Q: What does PBEsol+DMFT give for a neutral Ba-site vacancy in RuLaBa2O6 (R-3) (30-site supercell) (remark: not the ground state)?
A: The largest long-lived d-shell local moment in the paramagnetic state is 2.318 Bohr magnetons and the maximum short-time (τ = 0) d-shell moment is 2.651 Bohr magnetons.

Q: What does PBEsol+DMFT give for a neutral Mo-site vacancy (site 1 of 7) in ordered W0.0625Mo0.9375 (Cmmm) (32-site supercell)?
A: The largest long-lived d-shell local moment in the paramagnetic state is 0.091 Bohr magnetons and the maximum short-time (τ = 0) d-shell moment is 1.768 Bohr magnetons.

Task: estimate the PBEsol+DMFT result for a N-on-O substitution (site 4 of 6) in MnCrIn2O6 (P1) (substitution level 1/18).
Answer: largest long-lived d-shell local moment in the paramagnetic state 3.892 Bohr magnetons and maximum short-time (τ = 0) d-shell moment 3.966 Bohr magnetons

Q: What does PBEsol+DMFT give for a Nb-on-Al substitution in Heusler AlCo2Ti (substitution level 1/8)?
A: The largest long-lived d-shell local moment in the paramagnetic state is 0.411 Bohr magnetons and the maximum short-time (τ = 0) d-shell moment is 1.726 Bohr magnetons.

Q: What does PBEsol+DMFT give for PtCo2Fe6 (Immm)?
A: The largest long-lived d-shell local moment in the paramagnetic state is 2.190 Bohr magnetons and the maximum short-time (τ = 0) d-shell moment is 2.561 Bohr magnetons.

Task: estimate the PBEsol+DMFT result for a Mn-on-Ir substitution (next to 12 Ir) in NiIr7 (Fm-3m) (substitution level 1/28).
Answer: largest long-lived d-shell local moment in the paramagnetic state 2.239 Bohr magnetons and maximum short-time (τ = 0) d-shell moment 2.874 Bohr magnetons

Task: estimate the PBEsol+DMFT result for a Se-on-N substitution in antiperovskite Co4N (substitution level 1/8).
Answer: largest long-lived d-shell local moment in the paramagnetic state 1.721 Bohr magnetons and maximum short-time (τ = 0) d-shell moment 1.919 Bohr magnetons

Q: What does PBEsol+DMFT give for Pt2Pd3Mn (C2) (remark: not the ground state)?
A: The largest long-lived d-shell local moment in the paramagnetic state is 4.118 Bohr magnetons and the maximum short-time (τ = 0) d-shell moment is 4.195 Bohr magnetons.

Q: What does PBEsol+DMFT give for VNCl4 (P-1)?
A: The largest long-lived d-shell local moment in the paramagnetic state is 0.061 Bohr magnetons and the maximum short-time (τ = 0) d-shell moment is 1.604 Bohr magnetons.

Q: What does PBEsol+DMFT give for FePd2Se2 (Ibam)?
A: The largest long-lived d-shell local moment in the paramagnetic state is 0.599 Bohr magnetons, the maximum short-time (τ = 0) d-shell moment is 1.885 Bohr magnetons and the ratio of the quasiparticle effective mass to the band mass is 1.649.

Task: estimate the PBEsol+DMFT result for Ni8Te(001) (I4/mmm) (7.2 Å thick layer).
Answer: largest long-lived d-shell local moment in the paramagnetic state 0.509 Bohr magnetons, maximum short-time (τ = 0) d-shell moment 1.026 Bohr magnetons and ratio of the quasiparticle effective mass to the band mass 2.713

Q: What does PBEsol+DMFT give for Sn2Pt9Co (P4/mmm) (remark: not the ground state)?
A: The largest long-lived d-shell local moment in the paramagnetic state is 1.815 Bohr magnetons and the maximum short-time (τ = 0) d-shell moment is 1.953 Bohr magnetons.

Task: estimate the PBEsol+DMFT result for a neutral Cr-site vacancy in breathing pyrochlore Cr4GaCuS8 (28-site supercell) (remark: not the ground state).
Answer: largest long-lived d-shell local moment in the paramagnetic state 3.095 Bohr magnetons and maximum short-time (τ = 0) d-shell moment 3.314 Bohr magnetons

Task: estimate the PBEsol+DMFT result for Ge substituting for Ti in L12 TiCo3 (Pm-3m) (1 in 8).
Answer: largest long-lived d-shell local moment in the paramagnetic state 0.395 Bohr magnetons and maximum short-time (τ = 0) d-shell moment 1.614 Bohr magnetons

Q: What does PBEsol+DMFT give for Ni4FeHf (R3m)?
A: The largest long-lived d-shell local moment in the paramagnetic state is 2.145 Bohr magnetons and the maximum short-time (τ = 0) d-shell moment is 2.487 Bohr magnetons.

Task: estimate the PBEsol+DMFT result for MnLuO3 (Pnma).
Answer: largest long-lived d-shell local moment in the paramagnetic state 3.864 Bohr magnetons and maximum short-time (τ = 0) d-shell moment 3.955 Bohr magnetons

Q: What does PBEsol+DMFT give for Pd substituting for B (site 2 of 4) in B3Si (Imma) (1 in 24)?
A: The largest long-lived d-shell local moment in the paramagnetic state is 0.039 Bohr magnetons and the maximum short-time (τ = 0) d-shell moment is 0.789 Bohr magnetons.

Task: estimate the PBEsol+DMFT result for RuTl2Cl2Br4 (C2/m).
Answer: largest long-lived d-shell local moment in the paramagnetic state 1.711 Bohr magnetons and maximum short-time (τ = 0) d-shell moment 2.113 Bohr magnetons

Task: estimate the PBEsol+DMFT result for MnHfAs2 (P-3m1).
Answer: largest long-lived d-shell local moment in the paramagnetic state 3.174 Bohr magnetons and maximum short-time (τ = 0) d-shell moment 3.404 Bohr magnetons

Q: What does PBEsol+DMFT give for a neutral Ni-site vacancy (site 2 of 2) in Ni2CuTeO6 (R3) (40-site supercell)?
A: The largest long-lived d-shell local moment in the paramagnetic state is 1.860 Bohr magnetons and the maximum short-time (τ = 0) d-shell moment is 1.903 Bohr magnetons.

Task: estimate the PBEsol+DMFT result for ordered VCl1.5Br1.5 (P-62m).
Answer: largest long-lived d-shell local moment in the paramagnetic state 1.964 Bohr magnetons and maximum short-time (τ = 0) d-shell moment 2.287 Bohr magnetons

Q: What does PBEsol+DMFT give for a neutral C vacancy in Y2FeZnC (P4/mmm) (30-atom cell)?
A: The largest long-lived d-shell local moment in the paramagnetic state is 0.821 Bohr magnetons and the maximum short-time (τ = 0) d-shell moment is 1.984 Bohr magnetons.

Task: estimate the PBEsol+DMFT result for VYGe(100) (P4/nmm) (7.7 Å thick layer).
Answer: largest long-lived d-shell local moment in the paramagnetic state 0.582 Bohr magnetons, maximum short-time (τ = 0) d-shell moment 2.077 Bohr magnetons and ratio of the quasiparticle effective mass to the band mass 1.236

Q: What does PBEsol+DMFT give for Al3Ni2V (P4/mmm)?
A: The largest long-lived d-shell local moment in the paramagnetic state is 0.279 Bohr magnetons and the maximum short-time (τ = 0) d-shell moment is 1.879 Bohr magnetons.

Q: What does PBEsol+DMFT give for a neutral Zn vacancy in Fe2IrZn (Cmmm) (32-atom cell)?
A: The largest long-lived d-shell local moment in the paramagnetic state is 2.083 Bohr magnetons and the maximum short-time (τ = 0) d-shell moment is 2.483 Bohr magnetons.

Task: estimate the PBEsol+DMFT result for Mn7P4 (P-6m2).
Answer: largest long-lived d-shell local moment in the paramagnetic state 3.496 Bohr magnetons and maximum short-time (τ = 0) d-shell moment 3.658 Bohr magnetons

Q: What does PBEsol+DMFT give for a Zr-on-Ni substitution in gamma-Ni2SiO4 (substitution level 1/16)?
A: The largest long-lived d-shell local moment in the paramagnetic state is 1.894 Bohr magnetons and the maximum short-time (τ = 0) d-shell moment is 1.926 Bohr magnetons.

Task: estimate the PBEsol+DMFT result for MnRh5Cu2 (I4/mmm).
Answer: largest long-lived d-shell local moment in the paramagnetic state 2.828 Bohr magnetons and maximum short-time (τ = 0) d-shell moment 3.241 Bohr magnetons

Task: estimate the PBEsol+DMFT result for a Nb-on-Ta substitution in Fe4TaSc (F-43m) (substitution level 1/4).
Answer: largest long-lived d-shell local moment in the paramagnetic state 0.922 Bohr magnetons and maximum short-time (τ = 0) d-shell moment 2.022 Bohr magnetons

Q: What does PBEsol+DMFT give for a sheet of AgP2VS6 (P2/c) (layer number N = 1) (remark: not the ground state)?
A: The largest long-lived d-shell local moment in the paramagnetic state is 2.005 Bohr magnetons and the maximum short-time (τ = 0) d-shell moment is 2.462 Bohr magnetons.

Task: estimate the PBEsol+DMFT result for a neutral B-site vacancy (8-fold site) in AlTi3B4 (Pmmm) (32-site supercell).
Answer: largest long-lived d-shell local moment in the paramagnetic state 0.114 Bohr magnetons and maximum short-time (τ = 0) d-shell moment 1.601 Bohr magnetons

Task: estimate the PBEsol+DMFT result for Mn3Ta2Ge (R-3m).
Answer: largest long-lived d-shell local moment in the paramagnetic state 1.172 Bohr magnetons and maximum short-time (τ = 0) d-shell moment 2.285 Bohr magnetons